DFT results

Task: estimate the DD-PBE0 on HSE06 geometries result for a vacant Ti site adjacent to a vacant O site in rutile TiO$_{2}$ (space group #136) (charge -1, spin 1/2, about C1 symmetry, nucleus: Ti with 6 O at 1.88 to 2.01 Å, 2.01 Å from the atom with the most spin) (remark: this charge is never the stable one).
Answer: isotropic part of the ⁴⁷Ti hyperfine tensor 3.22 MHz, dipolar hyperfine constant T for ⁴⁷Ti (A∥ = a$_{iso}$ + 2T) -0.19 MHz, nuclear quadrupole coupling constant C$_{Q}$ of ⁴⁷Ti 17.4 MHz and net spin within the atom's Voronoi cell -0.030 electrons